DFT results

| formula | symmetry | method | remark | result |
|---|---|---|---|---|
| TiCsF₄ | #123 | r²SCAN | - | largest atomic moment 0.68 μB; magnetisation 0.00 T; lead of parallel spins over the best other order -32 meV per magnetic atom |
| Mn₃MgAs₂ | #129 | r²SCAN | - | largest atomic moment 4.11 μB; magnetisation 0.34 T; size of the spin polarisation at Fermi level 85 %; lead of parallel spins over the best other order -130 meV per magnetic atom |
| FeZrI | P-3m1 | r²SCAN+rVV10 | the magnetic order is undecided | largest atomic moment 1.89 μB; magnetisation 0.17 T; size of the spin polarisation at Fermi level 11 %; lead of parallel spins over the best other order 0.0 meV per magnetic atom |
| Ag3FeI6 | R-3 | r²SCAN+rVV10 | - | largest atomic moment 3.80 μB; magnetisation 0.00 T; lead of parallel spins over the best other order -17 meV per magnetic atom |
| VCuSe₂ | #122 | r²SCAN | - | largest atomic moment 1.89 μB; magnetisation 0.27 T; lead of parallel spins over the best other order 37 meV per magnetic atom |
| Mn2RhPd | Fm-3m | PBE | - | largest atomic moment 3.78 μB; magnetisation 0.00 T; size of the spin polarisation at Fermi level 0.0 %; lead of parallel spins over the best other order -52 meV per magnetic atom |
| CrCsO₂ | #33 | r²SCAN+U | - | largest atomic moment 2.37 μB; magnetisation 0.47 T; lead of parallel spins over the best other order 13 meV per magnetic atom |
| CrPdRbF₆ | #131 | r²SCAN+U | - | largest atomic moment 2.48 μB; magnetisation 0.42 T; lead of parallel spins over the best other order 20.8 meV per magnetic atom |
| Ni₃CoV | #8 | PBE | - | largest atomic moment 1.29 μB; magnetisation 0.41 T; size of the spin polarisation at Fermi level 48 %; lead of parallel spins over the best other order 38 meV per magnetic atom |
| CrKF₅ | #71 | r²SCAN+U | - | largest atomic moment 1.60 μB; magnetisation 0.00 T; lead of parallel spins over the best other order -7.8 meV per magnetic atom |
| OsCrBr₈ | #3 | r²SCAN+rVV10 | - | largest atomic moment 2.70 μB; magnetisation 0.00 T; lead of parallel spins over the best other order -47 meV per magnetic atom |
| LiOsWO6 | P21/c | r²SCAN+rVV10 | - | largest atomic moment 0.75 μB; magnetisation 0.00 T; lead of parallel spins over the best other order -104 meV per magnetic atom |
| FeTl₃F₆ | #148 | PBE | - | largest atomic moment 3.90 μB; magnetisation 0.00 T; lead of parallel spins over the best other order -5 meV per magnetic atom |
| K2UTcO6 | Fm-3m | HSE06 | - | largest atomic moment 1.71 μB; magnetisation 0.00 T; lead of parallel spins over the best other order -37 meV per magnetic atom |
| Fe₂CsAs₂ | #139 | r²SCAN | - | largest atomic moment 2.97 μB; magnetisation 0.00 T; lead of parallel spins over the best other order -418.2 meV per magnetic atom |
| Cu₃Mg₅Sc | #21 | r²SCAN | - | largest atomic moment 0.31 μB; magnetisation 0.04 T; size of the spin polarisation at Fermi level 7 %; lead of parallel spins over the best other order 17 meV per magnetic atom |